Simulation summary

Q: What does DFT (r2SCAN) give for CdZn3SnO6 (R3m) (+6.75% [1-100]/[0001] shear strain)?
A: The nearest-neighbor distance averaged over all atoms is 2.017 Å, the minimum first-shell distance around Sn is 2.030 Å and the longest Sn–X distance (X = first-shell neighbor) is 2.271 Å.

Q: What does r²SCAN+D3(BJ) give for bismuthinite (Bi2S3) (under uniaxial strain of -3% in the [001] direction, other dimensions fixed)?
A: The nearest-neighbor distance averaged over all atoms is 2.667 Å, the minimum first-shell distance around Bi is 2.625 Å and the longest Bi–X distance (X = first-shell neighbor) is 3.344 Å.

Task: estimate the r²SCAN+rVV10 result for C14H24CoN2O15As4 (C2/c) (at the lattice parameters of C14H24CoN2O15P4).
Answer: nearest-neighbor distance averaged over all atoms 1.190 Å and average distance from the As site to its 3 nearest neighbors 1.689 Å

Task: estimate the DFT (PBEsol) result for La2ScAg (I4/mmm) (at the lattice parameters of La2YAg).
Answer: nearest-neighbor distance averaged over all atoms 3.211 Å and average distance from the Sc site to its 4 nearest neighbors 3.055 Å

Q: What does DFT (r2SCAN) give for IrPtRh4Ni2Al8 (Imm2) (under uniaxial strain of -4.5% in the [001] direction, other dimensions fixed)?
A: The nearest-neighbor distance averaged over all atoms is 2.484 Å, the minimum first-shell distance around Ir is 2.467 Å and the longest Ir–X distance (X = first-shell neighbor) is 2.927 Å.

Task: estimate the DFT (PBEsol) result for Mn3B4 (Immm) (+2% biaxial strain in (010), no Poisson relaxation).
Answer: nearest-neighbor distance averaged over all atoms 1.932 Å, minimum first-shell distance around B 1.729 Å and longest B–X distance (X = first-shell neighbor) 1.766 Å

Task: estimate the r²SCAN+D3(BJ) result for Ti3SSe5 (Cm) (at the lattice parameters of Sn3SSe5).
Answer: nearest-neighbor distance averaged over all atoms 2.540 Å and average distance from the Ti site to its 6 nearest neighbors 2.599 Å

Task: estimate the DFT (PBEsol) result for Cu9AuSn2 (P4/mmm) (at the lattice parameters of Pd9AuSn2).
Answer: nearest-neighbor distance averaged over all atoms 2.731 Å and average distance from the Cu site to its 12 nearest neighbors 2.801 Å

Task: estimate the hybrid DFT (HSE06) result for K2TeBr4I2 (C2/m) (-3% biaxial strain in (010), no Poisson relaxation).
Answer: nearest-neighbor distance averaged over all atoms 2.906 Å, minimum first-shell distance around Te 2.701 Å and longest Te–X distance (X = first-shell neighbor) 2.918 Å

Q: What does hybrid DFT (HSE06) give for Cd4In2AsPN8 (Pm) (at the lattice parameters of Zn4In2AsPN8)?
A: The nearest-neighbor distance averaged over all atoms is 1.826 Å and the average distance from the Cd site to its 4 nearest neighbors is 2.122 Å.

Task: estimate the r²SCAN+D3(BJ) result for Hf3NbSe8 (P-6m2) (at the lattice parameters of Mo3NbSe8).
Answer: nearest-neighbor distance averaged over all atoms 2.592 Å and average distance from the Hf site to its 6 nearest neighbors 2.600 Å

Task: estimate the DFT (r2SCAN) result for YSc2Ga2N5 (R3m) (at the lattice parameters of YSc2In2N5).
Answer: nearest-neighbor distance averaged over all atoms 2.300 Å and average distance from the Ga site to its 6 nearest neighbors 2.278 Å

Q: What does HSE06+D3 give for Ga7AlS8 (P3m1) (+2% biaxial strain in the (0001) plane, other dimensions held)?
A: The nearest-neighbor distance averaged over all atoms is 2.346 Å, the minimum first-shell distance around Al is 2.329 Å and the longest Al–X distance (X = first-shell neighbor) is 2.506 Å.

Task: estimate the DFT (r2SCAN) result for ordered Zr0.5Ti0.5O2 (P2/c) (-3% biaxial strain in (010), no Poisson relaxation).
Answer: nearest-neighbor distance averaged over all atoms 1.896 Å, minimum first-shell distance around O 1.826 Å and longest O–X distance (X = first-shell neighbor) 1.909 Å

Task: estimate the hybrid DFT (HSE06) result for LiTiRhPb (F-43m) (at the lattice parameters of LiZrRhPb).
Answer: nearest-neighbor distance averaged over all atoms 2.812 Å and average distance from the Ti site to its 8 nearest neighbors 2.812 Å

Task: estimate the DFT (PBEsol) result for BeSn2ZnTe4 (C2/m) (-3% biaxial strain in (001), no Poisson relaxation).
Answer: nearest-neighbor distance averaged over all atoms 2.769 Å, minimum first-shell distance around Be 2.662 Å and longest Be–X distance (X = first-shell neighbor) 2.674 Å

Task: estimate the DFT (r2SCAN) result for NbGeO4 (I-4) (remark: doubtful: two programs disagree under PBEsol).
Answer: nearest-neighbor distance averaged over all atoms 1.831 Å and average distance from the Nb site to its 4 nearest neighbors 1.883 Å

Task: estimate the DFT (r2SCAN) result for Ta2TiMo9 (Immm) (at the lattice parameters of Hf2TiMo9).
Answer: nearest-neighbor distance averaged over all atoms 2.744 Å and average distance from the Ta site to its 14 nearest neighbors 2.958 Å

Task: estimate the DFT (r2SCAN) result for Al5PAs4 (R-3m) (+3.6% uniaxial strain along [0001], other dimensions held).
Answer: nearest-neighbor distance averaged over all atoms 2.621 Å, minimum first-shell distance around As 2.637 Å and longest As–X distance (X = first-shell neighbor) 2.682 Å

Q: What does DFT (PBEsol) give for PtMn (P4/mmm) (+2.25% uniaxial strain along [100], other dimensions held)?
A: The nearest-neighbor distance averaged over all atoms is 2.695 Å, the minimum first-shell distance around Pt is 2.695 Å and the longest Pt–X distance (X = first-shell neighbor) is 2.804 Å.

Task: estimate the HSE06+D3 result for In2S2Se (R-3m) (at the lattice parameters of Sb2S2Se).
Answer: nearest-neighbor distance averaged over all atoms 2.615 Å and average distance from the In site to its 6 nearest neighbors 2.736 Å

Task: estimate the DFT (PBEsol) result for LaPtAuAl2 (P4/nmm) (at the lattice parameters of LaPtAuGa2).
Answer: nearest-neighbor distance averaged over all atoms 2.674 Å and mean distance between the Al site and its first-shell neighbors 2.556 Å

Task: estimate the r²SCAN+rVV10 result for Ti4Se3Te5 (Cm) (on the lattice of Mo4Se3Te5).
Answer: nearest-neighbor distance averaged over all atoms 2.611 Å and average distance from the Ti site to its 6 nearest neighbors 2.666 Å

Q: What does HSE06+D3 give for Y2H2FBr3 (P3m1) (on the lattice of Sc2H2FBr3)?
A: The nearest-neighbor distance averaged over all atoms is 2.357 Å and the average distance from the Y site to its 3 nearest neighbors is 2.019 Å.